Relaxed structures from a DFT study of Al on La's site next to Hf on La's site in La2O3 (P-3m1)

They can include metastable forms, forms that only their symmetry keeps from distorting, and reference structures, such as a clean host or a free molecule. Many lattices were held, and may come from another functional. Learned potentials proposed many of the starting structures, and made any amorphous part.

A supercell with the defect (1 Al, 1 Hf, 26 La and 42 O atoms, charge +1), relaxed in r2SCAN:
70
Lattice="9.8381 -3.408 0 1.9676 -10.224 -6.127 -1.9676 10.224 -6.127" pbc="T T T"
La 1.879 -1.178 -10.779
La 7.848 -4.617 -10.698
La 5.881 -1.138 -10.69
O 1.994 1.11 -10.231
O 7.876 -2.303 -10.125
O 5.889 1.207 -10.053
O 9.818 -5.866 -10
O 3.878 -2.298 -10.03
O -0.012 2.303 -8.509
O 9.932 -8.108 -8.291
O 3.946 -4.53 -8.311
O 1.86 -1.13 -8.302
O 7.873 2.309 -8.309
O 3.862 2.361 -8.326
O 7.852 -4.582 -8.18
O 5.873 -1.053 -8.167
La 9.819 -5.858 -7.661
La 7.894 -2.245 -7.716
La 1.894 1.173 -7.745
La 5.826 1.286 -7.693
La 0.013 4.537 -7.747
La 4.021 4.662 -7.689
La 7.818 -9.19 -7.619
La 2.101 -5.803 -7.569
La 5.855 -5.837 -7.646
La 3.852 -2.243 -7.646
O 7.784 -7.025 -6.324
O 5.862 3.481 -6.282
O 9.829 -10.274 -6.179
O 2 -3.326 -6.164
O 6.292 -10.461 -6.122
O 3.699 0.136 -6.079
O -0.039 0.514 -6.083
O 1.576 3.201 -6.092
O 3.85 6.72 -6.058
O -0.02 6.799 -6.06
O 4.164 -6.398 -5.983
O 8.27 -0.144 -6.043
O 6.016 -3.231 -5.897
O 7.632 6.399 -5.942
Hf -0.014 2.332 -4.918
La 1.994 -7.984 -4.755
La 5.883 -7.876 -4.683
La 9.841 -7.947 -4.629
La 3.993 -4.467 -4.603
La 7.913 -4.338 -4.616
La 5.985 -1.156 -4.589
La 1.959 -1.037 -4.649
La 7.968 2.145 -4.552
La 3.807 2.192 -4.647
La 1.953 5.677 -4.599
O 1.96 -5.655 -4.074
O 9.85 -5.61 -4.071
O 5.859 1.171 -4.014
O 6.055 -5.589 -3.949
O 3.883 -2.096 -3.918
O 8.258 -1.999 -3.86
O 1.592 1.339 -3.935
O 0.055 4.15 -3.851
O 3.849 4.388 -3.95
O 3.946 -4.5 -2.166
O 7.921 -4.412 -2.246
O 6.013 -1.252 -2.246
Al 1.886 1.153 -2.16
O 1.941 -0.66 -2.102
O 3.512 1.957 -2.135
La 9.833 -5.598 -1.497
La 3.956 -2.158 -1.491
La 8.052 -2.225 -1.446
O 0.51 1.992 -1.409

A supercell with the defect (1 Al, 1 Hf, 26 La and 42 O atoms, charge +1), relaxed in PBEsol:
70
Lattice="9.8381 -3.408 0 1.9676 -10.224 -6.127 -1.9676 10.224 -6.127" pbc="T T T"
La 1.837 -1.199 -10.761
La 7.833 -4.611 -10.699
La 5.873 -1.129 -10.683
O 1.984 1.109 -10.239
O 7.863 -2.302 -10.12
O 5.887 1.225 -10.06
O 9.786 -5.879 -9.994
O 3.867 -2.277 -10.027
O -0.028 2.305 -8.511
O 9.958 -8.112 -8.283
O 3.952 -4.514 -8.313
O 1.833 -1.138 -8.325
O 7.882 2.298 -8.326
O 3.85 2.363 -8.346
O 7.841 -4.577 -8.199
O 5.859 -1.04 -8.168
La 5.862 -5.854 -7.667
La 9.796 -5.866 -7.673
La 3.828 -2.228 -7.663
La 7.883 -2.243 -7.715
La 1.883 1.17 -7.75
La 5.821 1.309 -7.718
La 0.02 4.533 -7.749
La 4.026 4.667 -7.697
La 7.829 -9.189 -7.62
La 2.123 -5.804 -7.573
O 7.762 -7.042 -6.372
O 5.868 3.521 -6.38
O 6.353 -10.477 -6.164
O 9.848 -10.286 -6.172
O 2.011 -3.286 -6.149
O 3.621 0.15 -6.084
O -0.07 0.527 -6.096
O 1.561 3.176 -6.109
O 4.197 -6.372 -5.994
O 8.283 -0.134 -6.034
O 3.823 6.705 -6.036
O -0.037 6.752 -5.989
O 6.058 -3.208 -5.853
O 7.624 6.37 -5.933
Hf -0.012 2.33 -4.932
La 1.972 -7.981 -4.734
La 5.873 -7.854 -4.669
La 9.855 -7.944 -4.617
La 4.008 -4.46 -4.599
La 7.917 -4.313 -4.599
La 6.004 -1.157 -4.574
La 1.966 -1.064 -4.639
La 3.784 2.167 -4.632
La 1.958 5.697 -4.592
La 8.001 2.123 -4.532
O 1.972 -5.653 -4.073
O 9.836 -5.618 -4.062
O 5.862 1.175 -4.024
O 3.847 4.372 -3.959
O 6.057 -5.583 -3.94
O 3.904 -2.095 -3.911
O 1.591 1.313 -3.942
O 8.253 -1.998 -3.849
O 0.072 4.15 -3.836
O 3.942 -4.496 -2.174
O 7.916 -4.39 -2.246
O 6.027 -1.255 -2.248
Al 1.886 1.134 -2.156
O 3.521 1.952 -2.156
O 1.945 -0.692 -2.099
La 9.797 -5.607 -1.496
La 3.978 -2.151 -1.5
La 8.062 -2.209 -1.453
O 0.506 1.997 -1.401

A supercell with the defect (1 Al, 1 Hf, 26 La and 42 O atoms, charge +1), relaxed in RPBE:
70
Lattice="9.8381 -3.408 0 1.9676 -10.224 -6.127 -1.9676 10.224 -6.127" pbc="T T T"
La 1.877 -1.178 -10.784
La 7.848 -4.617 -10.701
La 5.877 -1.135 -10.692
O 1.994 1.11 -10.242
O 7.871 -2.302 -10.128
O 5.891 1.207 -10.055
O 9.814 -5.867 -10
O 3.877 -2.297 -10.033
O -0.013 2.305 -8.507
O 9.934 -8.106 -8.285
O 3.952 -4.526 -8.306
O 1.859 -1.126 -8.304
O 7.875 2.31 -8.309
O 3.861 2.357 -8.325
O 7.85 -4.579 -8.181
O 5.87 -1.051 -8.163
La 9.818 -5.852 -7.659
La 7.89 -2.245 -7.718
La 1.896 1.173 -7.747
La 5.83 1.286 -7.691
La 0.015 4.542 -7.749
La 4.019 4.658 -7.685
La 7.821 -9.188 -7.616
La 2.101 -5.795 -7.568
La 5.859 -5.837 -7.646
La 3.849 -2.241 -7.648
O 7.786 -7.02 -6.322
O 5.861 3.475 -6.282
O 9.825 -10.276 -6.179
O 2.002 -3.318 -6.167
O 6.285 -10.458 -6.122
O 3.699 0.135 -6.074
O -0.042 0.498 -6.092
O 1.589 3.213 -6.101
O 3.847 6.713 -6.055
O -0.02 6.793 -6.059
O 4.174 -6.403 -5.981
O 8.256 -0.131 -6.049
O 6.022 -3.229 -5.893
O 7.641 6.392 -5.938
Hf -0.016 2.335 -4.926
La 1.992 -7.982 -4.752
La 5.884 -7.876 -4.684
La 1.961 -1.043 -4.651
La 9.84 -7.945 -4.63
La 3.998 -4.469 -4.605
La 7.912 -4.339 -4.616
La 5.981 -1.157 -4.591
La 7.97 2.147 -4.551
La 3.814 2.189 -4.647
La 1.957 5.679 -4.601
O 1.961 -5.653 -4.079
O 9.849 -5.611 -4.074
O 5.863 1.171 -4.016
O 3.853 4.386 -3.951
O 6.058 -5.592 -3.948
O 3.883 -2.101 -3.918
O 8.249 -2 -3.856
O 1.6 1.331 -3.936
O 0.057 4.161 -3.845
O 3.947 -4.501 -2.167
O 7.919 -4.411 -2.24
O 6.01 -1.252 -2.243
O 1.943 -0.678 -2.085
Al 1.892 1.148 -2.145
O 3.528 1.958 -2.121
La 9.831 -5.6 -1.494
La 3.955 -2.16 -1.489
La 8.045 -2.221 -1.446
O 0.503 1.998 -1.398
